Simulation summary

| crystal | system | functional | remark | result |
|---|---|---|---|---|
| hydroxylated hexagonal La$_{2}$O$_{3}$(0001) (10.0 OH/nm²) | O atom (in C4H13N2OTi; bonded to H and Ti; accepting an H bond from O) of the adsorbed product of the step O-Ti(NMe2)3* + H2O → O-Ti(NMe2)2(OH)* + HNMe2 (earlier: Ti(NMe2)4 binds at O-H and loses NMe2 as HNMe2), coverage 0.83 × 10¹⁴ cm⁻² | r2SCAN ΔSCF on r2SCAN+rVV10 geometries | its lab check passed, but had no case like this; one of several forms of this termination; the surface is metastable, as it has a lower form; the product may have lower forms; a little less sure, as it converged slowly | O 1s BE (vs. E$_{vac}$ of the adsorbate-free surface, one-point calibration to experiment) 534.91 eV |
| amorphous InGaZnO4 with 6.9 OH per nm² | surface O atom (bonded to Ga and In; accepting an H bond from N; 0.4 Å below the adsorbate-free surface's top heavy atom) beside reacted SiH2(NEt2)2 (turned into C8H23N2Si (with H from the slab, on Ga and O)), coverage 0.43 per nm² | r2SCAN ΔSCF on r2SCAN+rVV10 geometries | its lab check passed, but had no case like this; one small patch, and a learned potential made the glass; the surface is metastable, as it has a lower form; other products may be lower | O 1s BE (vs. E$_{vac}$ of the adsorbate-free surface, one-point calibration to experiment) 534.12 eV; O 1s binding energy shift relative to the substrate peak -0.43 eV; initial-state contribution to the O 1s core-level shift relative to the substrate peak -0.65 eV; final-state (screening) contribution to the O 1s binding energy shift from the substrate line 0.22 eV |
| α-cristobalite SiO$_{2}$(101) surface with 4.9 single silanol groups per nm² | O atom (in GeH3O3; bonded to 2 O) of the adsorbed product of the step O-GeH3* + O3 → O-GeH2(OOOH)* (earlier: Ge2H6 binds at O-H and loses GeH3 as GeH4; GeH3 = germyl), coverage 0.61 × 10¹⁴ cm⁻² | PBEsol ΔSCF on r2SCAN+rVV10 geometries | its lab check passed, but had no case like this; the product may have lower forms; less sure, as electrons probably drifted into a level that the hole pulls down | O 1s BE (vs. E$_{vac}$ of the adsorbate-free surface, one-point calibration to experiment) 541.05 eV; O 1s binding energy shift relative to the substrate peak 3.11 eV |
| bare, unpassivated (0001) surface of the α polymorph of Al$_{2}$O$_{3}$ | surface O atom (bonded to 4 Al; level with the adsorbate-free surface's top heavy atom) beside reacted WCl6 (split into Cl5OW (with O from the slab, on Al) and Cl (on Al)), coverage 0.73 × 10¹⁴ cm⁻² | HSE06 ΔSCF on r2SCAN+rVV10 geometries | its lab check passed, but had no case like this; other products may be lower | O 1s BE (vs. E$_{vac}$ of the adsorbate-free surface, one-point calibration to experiment) 536.54 eV; O 1s binding energy shift relative to the substrate peak 1.31 eV |
| β-Ga$_{2}$O$_{3}$ (010) surface without adsorbates | surface O atom (bonded to 2 Ga, and to Ga of the adsorbate; 0.4 Å above the adsorbate-free surface's top heavy atom) beside reacted GaEt3 (split into C4H10Ga (on O) and C2H5 (on Ga)), coverage 0.73 × 10¹⁴ cm⁻² | PBEsol ΔSCF on r2SCAN+rVV10 geometries | its lab check passed, but had no case like this; the surface is metastable, as it has a lower form; other products may be lower | O 1s BE (vs. E$_{vac}$ of the adsorbate-free surface, one-point calibration to experiment) 537.26 eV; O 1s binding energy shift relative to the substrate peak 0.83 eV |
| hydroxylated m-HfO$_{2}$($\bar{1}$11) slab with 2.3 singly coordinated and 2.3 bridge-bonded OH groups per nm² of surface | surface O atom (bonded to H and Hf, and to Ir of the adsorbate; 0.1 Å above the adsorbate-free surface's top heavy atom) beside the adsorbed product of the step O-H* + Ir(acac)3 → O-Ir(acac)2* + Hacac, coverage 0.76 × 10¹⁴ cm⁻² | r2SCAN ΔSCF on r2SCAN+rVV10 geometries | its lab check passed, but had no case like this; the product may have lower forms | O 1s BE (vs. E$_{vac}$ of the adsorbate-free surface, one-point calibration to experiment) 536.64 eV; O 1s binding energy shift relative to the substrate peak 1.44 eV; initial-state contribution to the O 1s core-level shift relative to the substrate peak 0.68 eV; final-state (screening) contribution to the O 1s binding energy shift from the substrate line 0.76 eV |
| fluorine-terminated m-ZrO$_{2}$(001) with a bridging F density of 7.5 nm⁻² | surface O atom (bonded to 2 Zr, and to Si of the adsorbate; level with the adsorbate-free surface's top heavy atom) beside reacted SiMe3Cl (split into C3H9Si (on O) and Cl (on Zr)), coverage 0.93 × 10¹⁴ cm⁻² | HSE06 ΔSCF on r2SCAN+rVV10 geometries | its lab check passed, but had no case like this; other products may be lower | O 1s BE (vs. E$_{vac}$ of the adsorbate-free surface, one-point calibration to experiment) 536.82 eV; O 1s binding energy shift relative to the substrate peak 0.64 eV |